{"compound": "Ga4Al2P5As", "space_group": "Cm, No. 8", "system": "+1% biaxial strain in the (001) plane", "method": "DFT-PBEsol", "mean electron effective mass [m_e]": 0.28}
{"compound": "ordered W0.5Mo0.5S1.75Te0.25", "space_group": "P3m1, No. 156", "system": "+2.25% biaxial strain in the (0001) plane", "method": "PET-OMAD-S+D3(BJ) (machine-learned potential)", "volume [Å³/atom]": 18}